DFT results

| formula | space group | system | method | remark | result |
|---|---|---|---|---|---|
| α-quartz SiO2 | P3_221 | nearest-neighbor O_i–O_i pair, q = -2 | DFT-r2SCAN | - | net atomic charge from Bader analysis for one O atom 1.1 Å from the center of the defect -0.83 e; net atomic charge from Bader analysis for one O atom 1.3 Å from the center of the defect -0.85 e; net atomic charge from Bader analysis for one O atom 1.4 Å from the center of the defect -1.61 e; net atomic charge from Bader analysis for one Si atom 1.5 Å from the center of the defect 3.24 e; net atomic charge from Bader analysis for one Si atom 2.1 Å from the center of the defect 3.22 e; net atomic charge from Bader analysis for one O atom 2.5 Å from the center of the defect -1.61 e |
| W(110) (clean surface) | - | (cyclopentadienyl)tris(dimethylamido)hafnium adsorbed on a full inhibitor layer of ethanol (bound by EtOH → C2H5O* + ½ H2; 6.7 per nm²), less one molecule per cell,, 1.48 nm² periodic slab model | r2SCAN+rVV10 | not checked against measurements; the reference layer relaxed to a lower form | molecular E_ads, negative for exothermic adsorption -0.80 eV |